Compound	Symmetry	System	Functional	Remark	Result	measured
kesterite CZTS	-	Ta substituting for Zn (TaZn), 1/5 substitution	r2SCAN	-	computed largest energy gap near the Fermi level 0.296 eV; computed E_LUMO − E_HOMO 0.000 eV	-
ScZrSnC	P-6m2	neutral Zr-on-Sc antisite, 32-atom cell	LDA	-	DOS within ~0.4 eV of EF 0.336 states/eV per atom	-
UAg2Tl2Se4	#12	(010)-oriented surface, 6.3 Å thick layer	PET-OMat-S (machine-learned potential)	-	γ_surf 0.39 J/m^2	-
V11Ir	#12	neutral vanadium vacancy (Vac_V) (site 1 of 5), V-rich environment, 24 atoms per supercell	r²SCAN+SOC	doubtful: it includes the strain energy of another functional's geometry	formation energy 2.72 eV	-
Na3CrO4	#121	(100)-oriented surface, 7.5 Å thick layer	r2SCAN	-	ionization energy 3.52 eV	-
Ag2HgGeS3Se	#8	(010)-oriented surface, 11.9 Å thick layer	HSE06	-	electron affinity χ 4.77 eV	-
L12 Ni3Ge	-	(311)-oriented surface, 4.3 Å thick layer	PBEsol	-	work function 4.83 eV	-
Au3O4	#14	-	r2SCAN	-	cell parameter a 3.932 Å; lattice constant b 9.100 Å; c-axis length 5.695 Å	-
Ta3Mo	#12	-	PBEsol	-	computed energy gap 0.00 eV	-
CaLa2SnO	#123	neutral Ca vacancy (VCa), supercell size: 30 atoms	PBEsol	-	DOS within ~0.4 eV of EF 0.693 states/eV per atom	-
body-centered tetragonal indium	-	-	r2SCAN	-	cell parameter a 3.939 Å; c-axis length 3.432 Å; ρ 7.160 g/cc; nearest-neighbor distance averaged over all atoms 3.272 Å; average distance between In and its 14 nearest neighbours 3.485 Å	a = 4.598 Å (tetragonal, 298 K, face-centred cell), density = 7.3 g/cm³ (distorted fcc)
Nb4WCr3N4	Amm2	-	r2SCAN	-	cell parameter a 3.034 Å; lattice constant b 6.060 Å; c-axis length 14.95 Å	-
PtZn3	I4/mmm	(100) surface, 5.6 Å film	r2SCAN	doubtful	DOS within ~0.2 eV of EF 0.304 states/eV per atom	-
TiV5	Cmmm	(100) surface, 8.6 Å film	HSE03	doubtful: it includes the strain energy of another functional's geometry	γ_surf 2.40 J/m^2	-
RhPt5In2	#55	neutral antisite Rh on the In sublattice (RhIn), supercell size: 32 atoms	HISS	-	DOS within ~0.4 eV of EF 0.609 states/eV per atom	-
La2Ni4Sb2CN	#12	-	PBEsol	-	V/N 16.1 Å³/atom	-
YNi3Zn2	#65	Hf substituting for Y (HfY), 1/6 substitution	TM	doubtful: it includes the strain energy of another functional's geometry	substitutional energy 0.43 eV	-
Y6GaAs2Se3	C2/m	-	LDA	-	DOS within ~0.4 eV of EF 0.316 states/eV per atom	-
AlB2-type titanium diboride	#191	As substituting for Ti (AsTi), 1/8 substitution	PBEsol	-	substitutional energy 7.44 eV	-
BaAuZnIn	#160	(11-20)-oriented surface, 11.4 Å thick layer	r²SCAN+SOC	doubtful	DOS within ~0.2 eV of EF 0.461 states/eV per atom	-
Zr4Pt4SnGeSi2	Pm	-	PBEsol	-	enthalpy of formation -1.04 eV/atom	-
NbReS2Te2	Imm2	(110) surface, 5.1 Å film	HSE06	doubtful	computed minimum vertical band gap 0.656 eV	-
Zr3GeN2	P63/mmc	neutral N-on-Ge antisite, 36-atom cell	r2SCAN	-	DOS within ~0.4 eV of EF 0.378 states/eV per atom	-
V2CdCl6	#12	freestanding sheet, 2-layer	HSE06	not the ground state	magnetic moment 0.67 μB/atom	-
LaAg9Zn3	P-1	neutral Zn vacancy (next to 10 Ag), 26-atom cell, from the pure elements	r2SCAN	-	formation energy 0.92 eV	-
Mo3S2Se3Te	#8	freestanding sheet, 2-layer	r²SCAN+D3(BJ)-ATM+SOC	-	energy of cleavage 0.37 J/m^2	-
RuRh5Al6	#71	-	PBEsol	-	bulk modulus B0 215 GPa	-
Ca2AgGaSe4	#121	-	r2SCAN	-	direction-averaged hole mass mh (harmonic mean) 2.135 m_e; isotropic shear modulus μ (Hill approximation) 5.51 GPa; VRH Young's modulus 15.84 GPa; stiffness matrix element C11 46.97 GPa; stiffness matrix element C12 39.23 GPa; stiffness matrix element C13 38.68 GPa	-
Zn4SSe3	#8	-	GW (G0W0 from PBE)	-	computed energy gap 2.45 eV	-
PbSn5Se6	C2/m	-	PBEsol	-	V/N 26.6 Å³/atom	-
sodium zinc arsenate	#82	-	PBEsol	-	enthalpy of formation -1.50 eV/atom	-
Sc2AsSb	P4/mmm	-	WC	-	computed energy gap 0.00 eV	-